Computed values

1. Ta diffusion along the Σ5 (310)[001] symmetric tilt grain boundary in bcc Mo: DFT-PBEsol (remark: the same calculation in r2SCAN missed its lab check; may depend on the cell's width) migration barrier of the Ta interstitial or interstitialcy (along [001]) 1.13 eV, migration barrier of the Ta interstitial or interstitialcy (along [1-30]) 2.06 eV
2. wurtzite GaN (P63mc), F on N's site next to Fe on Ga's site, charge +1, spin 2, about Cs symmetry, nucleus: Fe with 3 N at 1.94 to 1.95 Å, part of the defect and with the most spin: DD-PBE0 on HSE06 geometries net spin on the atom (in its Voronoi cell) 3.598 electrons
3. α-cristobalite SiO2(101) with 4.9 single silanols per nm², band of the C-C stretch of CH bonded to two C and Hf (mixed with the bend of CH bonded to two C and Hf; C-C stretch of CH3 bonded to C; the higher in wavenumber of 2 such; one mode per cell) at the reacting site after the step O-H* + Hf(MeCp)2Me(OMe) → O-Hf(MeCp)Me(OMe)* + MeCpH, 1.6 nm² cell: rev-vdW-DF2 (remark: such values missed their lab check in r2SCAN+rVV10; the product may have lower forms) harmonic wavenumber 1486 cm-1
4. amorphous InGaZnO$_{4}$ with a low mass density of 5.24 g cm⁻³, In atom (with a share of the trapped electrons; neighbours O at 2.10, 2.25, 2.26 and 2.30 Å; nearest metal In at 2.74 Å; 1.98 Å from the defect) at an O vacancy with one H 3.9 Å away (charge -1; as H on metal; the missing O was bonded to 2 In and 1 Ga; the metals nearest to the vacant site are In at 1.6 Å, In at 2.0 Å, In at 2.9 Å, In at 3.5 Å and Ga at 3.5 Å): r2SCAN ΔSCF (remark: not checked against measurements; a learned potential made the glass; metals trap two of the electrons, and in HSE06 such forms are almost never as stable as charge +1; without the cell's charged background, about 0.2 eV higher per unit of positive charge) core-level In 3d binding-energy shift (relative to its element's mean in the defect-free film) -0.09 eV